Comparing methods with experiment: density

tetragonal V5Si3: calculated: PBE 5.39 g/cm³; r²SCAN 5.48 g/cm³; PBEsol 5.555 g/cm³ | experiment: 5.32 g/cm³ (tetragonal, calculated from X-ray cell); 5.33 g/cm³ (tetragonal, W5Si3 type, high-temperature phase); 5.27 g/cm³
erythrosiderite (K2FeCl5·H2O): calculated: r2SCAN+U 2.33 g/cm³ | experiment: 2.4 g/cm³ (erythrosiderite)
NpAl2 (Fd-3m): calculated: r²SCAN 7.97 g/cm³; PBEsol 8.662 g/cm³ | experiment: 8.189 g/cm³ (X-ray density)
La2Fe14B (P42/mnm): calculated: r²SCAN 7.43 g/cm³ | experiment: 7.4 g/cm³